{"compound": "cubic ThPt", "space_group": "Pm-3m", "method": "PBE", "D_calc [g cm⁻³]": 14.81, "decomposition energy ΔEd (compound minus competing phases) [meV per atom]": 224, "cohesive energy of the solid [eV/atom]": 6.89, "density of states at the Fermi energy [per eV per atom]": 1.15}